First-principles data

Formula & Symmetry & System & Theory & Result & measured \\
\hline
Mg3Sc4Ru & P4/mmm & - & r2SCAN meta-GGA & near-Fermi-level density of states (DOS, window half-width ≈ 0.2 eV) 0.636 states/eV per atom & - \\
Mg2ScGe & P4/mmm & - & HSE06 hybrid DFT & near-Fermi-level density of states (DOS, window half-width ≈ 0.2 eV) 0.284 states/eV per atom; ⟨v_F⟩ 8.158 10⁵ m/s; Voigt–Reuss–Hill shear modulus 52.00 GPa; Hill Young's modulus E_H 122.9 GPa; elastic stiffness constant C11 126.8 GPa; elastic stiffness constant C12 51.46 GPa & - \\
CoNiSi2 & Pmc2_1 & - & r2SCAN meta-GGA & near-Fermi-level density of states (DOS, window half-width ≈ 0.2 eV) 0.298 states/eV per atom & - \\
ScZr4Cu & P4/mmm & - & r2SCAN meta-GGA & near-Fermi-level density of states (DOS, window half-width ≈ 0.2 eV) 1.179 states/eV per atom; polarization-averaged intraband plasma energy 2.986 eV; intraband plasma frequency ω_p (E ∥ ab) 3.390 eV; c-axis Drude plasma frequency 1.938 eV; bulk resistivity × MFP, directional mean 16.16 10⁻¹⁶ Ω m²; resistivity–mean free path product in the basal plane 12.71 10⁻¹⁶ Ω m² & - \\
Cr2Fe & P-3m1 & at 2.5 GPa & DFT-LDA & near-Fermi-level density of states (DOS, window half-width ≈ 0.2 eV) 1.592 states/eV per atom; near-E_F spin polarization 61.55 %; largest local magnetic moment (spin contribution) 1.259 μ_B & - \\
Rb2NbCl6 & Fm-3m & - & r²SCAN+SOC & near-Fermi-level density of states (DOS, window half-width ≈ 0.2 eV) 1.123 states/eV per atom & - \\
YGa & Cmcm & cell parameters taken from YSi & HSE06 hybrid DFT & near-Fermi-level density of states (DOS, window half-width ≈ 0.2 eV) 0.575 states/eV per atom; ⟨v_F⟩ 3.822 10⁵ m/s & - \\
L12 MnNi3 & - & +1% uniaxial strain parallel to [110] & HSE06 hybrid DFT & near-Fermi-level density of states (DOS, window half-width ≈ 0.2 eV) 0.311 states/eV per atom; near-E_F spin polarization -23.34 %; largest local magnetic moment (spin contribution) 3.951 μ_B; E_strain 0.619 meV atom⁻¹; longitudinal stress in uniaxial tension (+) or compression (−) 1.673 GPa & unstrained MnNi3 (Pm-3m): ordered moment = 3.2 μB (for Mn, ordered alloy) \\